## adsorbate-free Mo(110), surface Mo atom (bonded to 10 Mo, and to Si of the adsorbate; 0.1 Å above the adsorbate-free surface's top heavy atom; one of 3 alike) beside intact adsorbed SiH2, θ = 0.89 nm⁻²
PBEsol ΔSCF on r2SCAN+rVV10 geometries results
remark: its lab check passed, but had no case like this; at best metastable, as a reacted form is lower
Mo 3d5/2 core-level binding energy (CLBE, Fermi-level reference, aligned to one measured peak): 227.73 eV
Mo 3d5/2 chemical shift referenced to the substrate's own Mo 3d5/2 line: -0.17 eV